Calculated properties

According to rSCAN, ordered Ge0.375Sn0.5Si0.125 (space group I-42m) (remark: doubtful: it includes the strain energy of another functional's geometry) has a ΔE_mix vs. I-42m Ge3Si5 and I-42m Ge3Sn5 of 31.25 meV/atom.